Bi₂I₂SSe in Pm; r2SCAN+rVV10; electron effective mass: 0.29 m0
CHf₄N(110) surface in I4₁md, slab thickness = 5.3 Å; optB88-vdW; work function: 3.50 eV
AsClSe in P2₁/m, isolated sheet, 1-layer; MS2; computed minimum vertical band gap: 1.484 eV
Mn2Co2SiGe in P-6m2, (11-20) surface, 7.9 Å film; PBEsol; work function: 4.81 eV